First-principles data

## PtNi3 (C2/m)
GGA-PBEsol results
magnetic moment: 0.6 μB/atom
lab value: Ni0.75Pt0.25 (alloy): saturation moment per atom 0.44 μB

## B2 CoTi (Pm-3m), (110) surface, 10.5 Å film
vdW-DF2 results
magnetic moment: 0.2 μB/atom

## monoclinic CoNa2O4Sn(010) surface (C2/m), slab thickness = 7.9 Å
GGA-PBE results
magnetic moment: 0.4 μB/atom

## tetragonal As2Fe2K(101) surface (I4/mmm), slab thickness = 7.2 Å
GGA-PBE results
magnetic moment: 0.6 μB/atom

## monoclinic B4CoCrFeMo3 (Pm)
GGA-PBE results
magnetic moment: 0.2 μB/atom

## CsCl-type MnNi(110) surface, slab thickness = 6.1 Å
GGA-PBE results
magnetic moment: 2.2 μB/atom

## AlFe, (110) surface slab, thickness ≈ 8 Å, Rh substituted for the outermost Al
RPBE results
magnetic moment: 1.5 μB/atom

## rhombohedral BrClNi (R3m), nanosheet, 2 monolayers
LDA+U results
magnetic moment: 0.7 μB/atom

## orthorhombic B2FeNi(010) surface (Amm2), slab thickness = 4.3 Å
GGA-PBEsol results
magnetic moment: 0.3 μB/atom

## cubic Ag2Ru(111) surface (Fm-3m), slab thickness = 10.8 Å
GGA-PBEsol results
magnetic moment: 0.7 μB/atom

## GdPt3, (111) surface slab, thickness ≈ 9 Å, Zr substituted for the outermost Gd
r²SCAN results
magnetic moment: 0.9 μB/atom

## hexagonal Co5Fe(11-20) surface (P-6m2), slab thickness = 6.1 Å
GGA-PBEsol results
magnetic moment: 1.9 μB/atom

## hcp Co (P63/mmc)
WC results
magnetic moment: 1.6 μB/atom
lab value: saturation moment per atom 1.715 μB (hexagonal, near 0 K)

## tetragonal Ca2ClFeO3 (P4/nmm), nanosheet, 2 monolayers
r2SCAN+rVV10 results
magnetic moment: 0.7 μB/atom

## O1-CoO2 (P-3m1), sheet, 3 layers
r2SCAN+D3(BJ) results
magnetic moment: 0.3 μB/atom

## orthorhombic Mn2S3Zn(001) surface (Immm), slab thickness = 21.4 Å
GGA-PBEsol results
remark: not the ground state
magnetic moment: 1.4 μB/atom

## L12 Fe3Ga
GGA-PBEsol results
magnetic moment: 1.7 μB/atom

## monoclinic CrF2(001) surface (P21/c), slab thickness = 7.1 Å
GGA-PBE results
magnetic moment: 1.3 μB/atom

## CoPtAl2 (P4/mmm), (110) surface, 6.4 Å film
r²SCAN results
magnetic moment: 0.2 μB/atom

## cubic MoNiSi(110) surface (F-43m), slab thickness = 4.0 Å
GGA-PBE results
magnetic moment: 0.0 μB/atom

## cubic InMnNi2(110) surface (Fm-3m), slab thickness = 6.4 Å
PW91 results
magnetic moment: 1.1 μB/atom

## tetragonal BCo2(101) surface (I4/mcm), slab thickness = 4.8 Å
LDA results
magnetic moment: 0.7 μB/atom

## tetragonal MnO6Sr2Ti (P4/mmm)
GGA-PBE results
magnetic moment: 0.3 μB/atom

## AuCuFe2Bi2 (P-4m2)
GGA-PBEsol results
magnetic moment: 0.9 μB/atom

## CrP, (100) surface slab, thickness ≈ 8 Å, Sb substituted for the outermost P
r²SCAN results
magnetic moment: 0.8 μB/atom

## tetragonal Au2Ti(001) surface (I4/mmm), slab thickness = 8.5 Å
GGA-PBEsol results
magnetic moment: 0.1 μB/atom

## hexagonal Co2Pd (P63/mmc)
GGA-PBE results
magnetic moment: 1.3 μB/atom

## CoAgCu (P3m1), (11-20) surface, 4.0 Å film
r²SCAN results
remark: not the ground state
magnetic moment: 0.7 μB/atom

## tetragonal CoNiPt(110) surface (I4mm), slab thickness = 5.6 Å
r²SCAN results
magnetic moment: 1.1 μB/atom

## CrAs (Pnma)
LDA results
magnetic moment: 1.0 μB/atom
lab value: CrAs (zincblende, F-43m): saturation moment per atom 1.5 μB (film, 300 K, epitaxial on GaAs(001), field in plane, SQUID magnetometry)

## orthorhombic O4TaV(010) surface (Cmmm), slab thickness = 10.1 Å
GGA-PBE results
magnetic moment: 0.3 μB/atom

## tetragonal Au4V(110) surface (I4/m), slab thickness = 9.1 Å
GGA-PBEsol results
magnetic moment: 0.5 μB/atom